Calculated properties

According to r2SCAN meta-GGA, a Sn atom occupying a C lattice site in 3C-silicon carbide (defect charge +3, spin magnetic moment 3 μB) has a distance between Sn and its 4 nearest Si neighbours of 2.37 angstrom and a Sn–Si bond-stretching stiffness for each of the 4 Si atoms closest to Sn of 12.6 eV/Å².